LaAuSO2 (P21, No. 4), -3.6% biaxial strain parallel to (001) / PBEsol / strain energy Es: 14.83 meV atom⁻¹ / average of the two in-plane principal stresses (tension taken as positive): -3.444 GPa
rock-salt ZrN (Fm-3m), +1.5% uniaxial strain along [111] / PET-OMAD-S (machine-learned potential) / strain energy Es: 1.932 meV atom⁻¹ / σ (uniaxial, tension positive): 3.482 GPa
lead diselenide (I4/mcm, No. 140), +1.5% biaxial strain parallel to (001) / PBEsol / strain energy Es: 3.222 meV atom⁻¹ / average of the two in-plane principal stresses (tension taken as positive): 1.302 GPa
La4Ti3O12 (R-3, No. 148), (11-20) plane strained biaxially by +2.4%, remaining dimensions unchanged / r2SCAN / strain energy Es: 15.32 meV atom⁻¹ / average of the two in-plane principal stresses (tension taken as positive): 7.753 GPa
yttrium oxyselenide (P-3m1, No. 164), +3.6% biaxial strain parallel to (0001) / r2SCAN / strain energy Es: 28.09 meV atom⁻¹ / average of the two in-plane principal stresses (tension taken as positive): 6.856 GPa
AgAlSe2 (P3m1), +1.5% uniaxial strain along [1-100], other dimensions held / PBEsol+D3(BJ) / strain energy Es: 1.548 meV atom⁻¹ / σ (uniaxial, tension positive): 1.674 GPa
NaIn2I3 (Immm, No. 71), -3% biaxial strain parallel to (010) / PBEsol / strain energy Es: 11.66 meV atom⁻¹ / average of the two in-plane principal stresses (tension taken as positive): -1.778 GPa
InGaZnO4 (R3m), +2% uniaxial strain along [0001], other dimensions held / PET-OMAD-S+D3(BJ) (machine-learned potential) / strain energy Es: 3.637 meV atom⁻¹ / σ (uniaxial, tension positive): 4.960 GPa
HfSnPt2Se8 (P2/m, No. 10), +2.4% strain applied along the [100] axis / MACE-MPA-0+D3(BJ) (machine-learned potential) / strain energy Es: 2.717 meV atom⁻¹ / σ (uniaxial, tension positive): 1.583 GPa
1T-hafnium disulfide, +2% strain applied along the [1-100] axis / rev-vdW-DF2 / strain energy Es: 3.509 meV atom⁻¹ / σ (uniaxial, tension positive): 2.627 GPa
RbLiCl2 (P4/nmm, No. 129), +1.6% strain applied along the [001] axis / r2SCAN / strain energy Es: 0.803 meV atom⁻¹ / σ (uniaxial, tension positive): 0.601 GPa
Cu2CdSiSe4 (Pmn21), +2% uniaxial strain along [010] / PBEsol / strain energy Es: 1.841 meV atom⁻¹ / σ (uniaxial, tension positive): 1.359 GPa
3R-gallium selenide, strained +3% in shear between [11-20] and [1-100] / PET-OMAD-S+D3(BJ) (machine-learned potential) / strain energy Es: 2.249 meV atom⁻¹ / shear component of the stress tensor: 1.067 GPa
Mg2PN3 (Cmc21), -0.5% uniaxial strain along [001] / PBEsol / strain energy Es: 0.120 meV atom⁻¹ / σ (uniaxial, tension positive): -0.711 GPa
LiVTe2 (P63/mmc, No. 194), (0001) plane strained biaxially by +2%, remaining dimensions unchanged / r2SCAN / strain energy Es: 7.179 meV atom⁻¹ / average of the two in-plane principal stresses (tension taken as positive): 2.551 GPa
Ba3Zr2PbO9 (P-3m1, No. 164), -0.75% biaxial strain parallel to (0001) / PBEsol / strain energy Es: 1.436 meV atom⁻¹ / average of the two in-plane principal stresses (tension taken as positive): -2.071 GPa
NbCoSi (F-43m, No. 216), +4.5% [111] uniaxial strain, lateral dimensions fixed / LDA / strain energy Es: 30.64 meV atom⁻¹ / σ (uniaxial, tension positive): 14.79 GPa
SnBi2Se2Te2 (R3m, No. 160), -0.8% biaxial strain parallel to (0001) / vdW-DF-cx / strain energy Es: 0.962 meV atom⁻¹ / average of the two in-plane principal stresses (tension taken as positive): -0.531 GPa
Ba4Hf3O10 (I4/mmm, No. 139), strained +2.25% in shear between [100] and [001] / PET-OMat-S (machine-learned potential) / strain energy Es: 1.598 meV atom⁻¹ / shear component of the stress tensor: 1.461 GPa
Y2SSe2 (Immm, No. 71), +1.5% biaxial strain parallel to (100) / PBEsol / strain energy Es: 4.257 meV atom⁻¹ / average of the two in-plane principal stresses (tension taken as positive): 1.727 GPa
3R-molybdenum diselenide, +1.5% strain applied along the [11-20] axis / r2SCAN+D3(BJ) / strain energy Es: 2.243 meV atom⁻¹ / σ (uniaxial, tension positive): 2.410 GPa
Te (P3121), -1% uniaxial strain along [0001] / PBEsol+D3(BJ) (remark: doubtful: it relaxed to a cell whose proportions differ from the given one's by over 8%) / strain energy Es: 0.557 meV atom⁻¹ / σ (uniaxial, tension positive): -0.567 GPa
MgLaCuP2 (P3m1, No. 156), -2.4% biaxial strain parallel to (11-20) / r2SCAN+SOC / strain energy Es: 12.69 meV atom⁻¹ / average of the two in-plane principal stresses (tension taken as positive): -4.244 GPa
AgTlSe (Pnma, No. 62), -0.8% biaxial strain parallel to (010) / PBEsol / strain energy Es: 0.485 meV atom⁻¹ / average of the two in-plane principal stresses (tension taken as positive): -0.420 GPa
ScGaN2 (P3m1, No. 156), -4.5% strain applied along the [1-100] axis / PBEsol / strain energy Es: 14.56 meV atom⁻¹ / σ (uniaxial, tension positive): -7.718 GPa
Cu2HgGeSe2Te2 (Fmm2, No. 42), -1.6% biaxial strain parallel to (010) / HSE06 / strain energy Es: 4.223 meV atom⁻¹ / average of the two in-plane principal stresses (tension taken as positive): -1.639 GPa
SrPdH4 (Immm), +4.5% shear strain between [001] and [100] / r2SCAN / strain energy Es: 0.775 meV atom⁻¹ / shear component of the stress tensor: 0.449 GPa
alpha-beryllium oxide, -2% biaxial strain parallel to (10-10) / PBEsol / strain energy Es: 9.084 meV atom⁻¹ / average of the two in-plane principal stresses (tension taken as positive): -10.43 GPa
Y3InN (Pm-3m, No. 221), +1.5% biaxial strain parallel to (001) / PET-OMat-S (machine-learned potential) / strain energy Es: 5.867 meV atom⁻¹ / average of the two in-plane principal stresses (tension taken as positive): 2.703 GPa
K2Na2TiTe4 (C222, No. 21), +1% biaxial strain parallel to (100) / MACE-MPA-0+D3(BJ) (machine-learned potential) / strain energy Es: 0.531 meV atom⁻¹ / average of the two in-plane principal stresses (tension taken as positive): 0.223 GPa
layered lithium cobalt oxide (R-3m, No. 166), +3.6% strain applied along the [1-100] axis / PBEsol / strain energy Es: 9.814 meV atom⁻¹ / σ (uniaxial, tension positive): 10.99 GPa
Cd2HgZnSe4 (Cm, No. 8), +0.8% biaxial strain parallel to (001) / r2SCAN / strain energy Es: 0.683 meV atom⁻¹ / average of the two in-plane principal stresses (tension taken as positive): 0.498 GPa